Calculated properties

## ordered ZnS0.5Se0.5 (P3m1, #156)
SevenNet-0 (machine-learned potential) results
ΔEf: -0.75 eV per atom

## CuAl (R-3m, #166)
SevenNet-0 (machine-learned potential) results
ΔEf: -0.15 eV per atom
expt.: CuAl (η2, C2/m): formation enthalpy -39.9 kJ/mol